DFT results

compound  symmetry  system  theory  remark  theoretical electronic band gap [eV]  measured
ZnCdSn2O6  R3  -  r2SCAN  -  1.66  -
IrPSe  Pmn21  -  MS2  -  1.07  -
Sr2AuIn3  Cm  -  r2SCAN+SOC  -  0.00  -
ramsdellite-type TiO₂  -  -  DD-PBE0  -  4.18  TiO2 (phase not stated): band gap = 3.05 eV (above 800 K)
Ca2SSe  R-3m  +1.5% uniaxial strain along [0001], other dimensions held  HSE06  -  3.12  -
SnGeSeTe  P2₁/m  -  DD-PBE0  doubtful: the step to a band edge, which was taken from another method's bands, may not hold here  0.59  -
La2InCuSi2  P-6m2  -  vdW-DF-cx  -  0.00  -
MgY₂Cd intermetallic  P4mm  -  N12  -  0.00  -